Co at a Σ = 5 (001) twist boundary in fcc Cu, one solute atom per 0.64 nm²; RPBE (remark: the same calculation in r2SCAN missed its lab check); solute segregation energy to the lowest-energy site from a substitutional site in bulk Cu (negative if bound) 0.07 eV